DFT results

When Rb2SiP2 (Ibam) is calculated with r2SCAN+rVV10, the crystal density is 2.97 g/cm^3, the signed distance to the hull of all other phases (positive above) is -106 meV atom⁻¹ and the E_coh is 3.32 eV atom⁻¹.